First-principles data

Calculations on an As vacancy with added H near the interface of Al2O3 on As-terminated In0.5Ga0.5As(001) (1.1 Å into the In0.5Ga0.5As from interface 1, the upper As-terminated (001) face of In0.5Ga0.5As against Al2O3) with TASK (remark: one site in one model; shallow levels aren't counted) yield a thermodynamically stable charge state for E_F at the In0.5Ga0.5As valence band maximum of 2 e and a stable charge state at the CBM of In0.5Ga0.5As of 1 e.